DFT results

Sc/Ta co-doped tetragonal ZrO2 (P42/nmc) with 12.5% Sc and 12.5% Ta on the cation sites, zero external stress, random alloy modelled by one Zr24Sc4Ta4O64 SQS by HSE06 on r²SCAN+rVV10 geometries (remark: not checked against measurements) -> highest filled level relative to the polar Pca21 phase's (aligned at the anions) -0.20 eV, lowest empty level relative to the polar Pca21 phase's (aligned at the anions) 0.19 eV
monoclinic (P21/c) HfO2 with Ce on 6.25% of the cation sites, with the dopants filling adjacent cation planes in turn, normal to the polar phase's c axis, stress-free, Hf30Ce2O64 cell by HSE06 on r²SCAN+rVV10 geometries (remark: not checked against measurements) -> highest filled level relative to the polar Pca21 phase's (aligned at the anions) 0.01 eV, lowest empty level relative to the polar Pca21 phase's (aligned at the anions) -0.02 eV
N-doped antipolar Pbca Hf0.5Zr0.5O2 (9.38% of anion sites) with charge-compensating vacancies on 4.69% of the O sites, zero external stress, random alloy modelled by one Hf16Zr16O55N6 SQS by HSE06 on r²SCAN+rVV10 geometries (remark: not checked against measurements; a more distorted form of the stress-free polar phase is lower) -> highest filled level relative to the polar Pca21 phase's (aligned at the anions) -0.16 eV, lowest empty level relative to the polar Pca21 phase's (aligned at the anions) -0.06 eV
B:Hf0.5Zr0.5O2 in the antipolar Pbca phase, 6.25 cation% B, with compensating V_O on 1.56% of O sites, zero external stress, random alloy modelled by one Hf15Zr15B2O63 SQS by HSE06 on r²SCAN+rVV10 geometries (remark: not checked against measurements) -> highest filled level relative to the polar Pca21 phase's (aligned at the anions) 0.05 eV, lowest empty level relative to the polar Pca21 phase's (aligned at the anions) -0.04 eV
monoclinic (P21/c) HfO2 with V on 3.12% of the cation sites and N on 1.56% of the anion sites, stress-free, one quasi-random Hf31VO63N cell by HSE06 on r²SCAN+rVV10 geometries (remark: not checked against measurements) -> highest filled level relative to the polar Pca21 phase's (aligned at the anions) -0.08 eV, lowest empty level relative to the polar Pca21 phase's (aligned at the anions) 0.04 eV
P42/nmc tetragonal HfO2, Mn on 9.38% of cation sites, compensating O vacancies on 4.69% of O sites, zero external stress, random alloy modelled by one Hf29Mn3O61 SQS by HSE06 on r²SCAN+rVV10 geometries (remark: not checked against measurements; the polar phase is strongly distorted; the tetragonal cell is distorted, and is tetragonal only on average) -> highest filled level relative to the polar Pca21 phase's (aligned at the anions) 0.08 eV, lowest empty level relative to the polar Pca21 phase's (aligned at the anions) 0.27 eV
vacancy-compensated antipolar Pbca-ZrO2 (6.25 cation% Al, 3.12 cation% Ge, 1.56% of O sites vacant), zero external stress, random alloy modelled by one Zr29Al2GeO63 SQS by HSE06 on r²SCAN+rVV10 geometries (remark: not checked against measurements; the polar phase is strongly distorted) -> highest filled level relative to the polar Pca21 phase's (aligned at the anions) 0.07 eV, lowest empty level relative to the polar Pca21 phase's (aligned at the anions) 0.00 eV
monoclinic (P21/c) Hf0.5Zr0.5O2 with La on 6.25% of the cation sites, Si on 3.12% of the cation sites and compensating vacancies on 1.56% of the O sites, stress-free, one quasi-random Zr15Hf14La2SiO63 cell by HSE06 on r²SCAN+rVV10 geometries (remark: not checked against measurements) -> highest filled level relative to the polar Pca21 phase's (aligned at the anions) -0.07 eV, lowest empty level relative to the polar Pca21 phase's (aligned at the anions) 0.02 eV
monoclinic ZrO2 (P21/c), no applied stress or strain by HSE06 on r²SCAN+rVV10 geometries (remark: not checked against measurements) -> highest filled level relative to the polar Pca21 phase's (aligned at the anions) 0.00 eV, lowest empty level relative to the polar Pca21 phase's (aligned at the anions) -0.29 eV
monoclinic (P21/c) ZrO2 with La on 12.5% of the cation sites and compensating vacancies on 3.12% of the O sites, with the dopants clustered on neighbouring sites, no applied stress or strain, modeled with a Zr28La4O62 cell by HSE06 on r²SCAN+rVV10 geometries (remark: not checked against measurements; the polar phase is strongly distorted; a more distorted form of the stress-free monoclinic phase is lower) -> highest filled level relative to the polar Pca21 phase's (aligned at the anions) 0.05 eV, lowest empty level relative to the polar Pca21 phase's (aligned at the anions) 0.27 eV
antipolar orthorhombic Pbca Hf0.5Zr0.5O2 with cation fractions of 12.5% lutetium and 12.5% niobium, zero external stress, random alloy modelled by one Hf12Zr12Lu4Nb4O64 SQS by HSE06 on r²SCAN+rVV10 geometries (remark: not checked against measurements) -> highest filled level relative to the polar Pca21 phase's (aligned at the anions) -0.07 eV, lowest empty level relative to the polar Pca21 phase's (aligned at the anions) -0.12 eV
m-phase Hf0.5Zr0.5O2 (P21/c), Si dopant at 6.25% of cation sites, non-charge-compensated O vacancies at 3.12% of O sites, zero external stress, random alloy modelled by one Hf15Zr15Si2O62 SQS by HSE06 on r²SCAN+rVV10 geometries (remark: not checked against measurements; the polar phase is strongly distorted) -> highest filled level relative to the polar Pca21 phase's (aligned at the anions) 0.04 eV, lowest empty level relative to the polar Pca21 phase's (aligned at the anions) -0.03 eV
P42/nmc tetragonal ZrO2, Zn on 6.25% of cation sites, compensating O vacancies on 3.12% of O sites, zero external stress, random alloy modelled by one Zr30Zn2O62 SQS by HSE06 on r²SCAN+rVV10 geometries (remark: not checked against measurements) -> highest filled level relative to the polar Pca21 phase's (aligned at the anions) -0.19 eV, lowest empty level relative to the polar Pca21 phase's (aligned at the anions) 0.22 eV
Be-doped orthorhombic Pbcn HfO2 with 3.12% of cation sites doped and charge-compensating O vacancies on 1.56% of O sites, zero external stress, random alloy modelled by one Hf31BeO63 SQS by HSE06 on r²SCAN+rVV10 geometries (remark: not checked against measurements) -> highest filled level relative to the polar Pca21 phase's (aligned at the anions) -0.26 eV, lowest empty level relative to the polar Pca21 phase's (aligned at the anions) 0.09 eV
Sc/Ta co-doped tetragonal HfO2 (P42/nmc) with 6.25% Sc and 6.25% Ta on the cation sites, zero external stress, random alloy modelled by one Hf28Sc2Ta2O64 SQS by HSE06 on r²SCAN+rVV10 geometries (remark: not checked against measurements) -> highest filled level relative to the polar Pca21 phase's (aligned at the anions) -0.14 eV, lowest empty level relative to the polar Pca21 phase's (aligned at the anions) 0.03 eV
antipolar orthorhombic (Pbca) Hf0.5Zr0.5O2 with Al on 3.12% of the cation sites and F on 1.56% of the anion sites, stress-free, one quasi-random Zr16Hf15AlO63F cell by HSE06 on r²SCAN+rVV10 geometries (remark: not checked against measurements) -> highest filled level relative to the polar Pca21 phase's (aligned at the anions) -0.07 eV, lowest empty level relative to the polar Pca21 phase's (aligned at the anions) -0.23 eV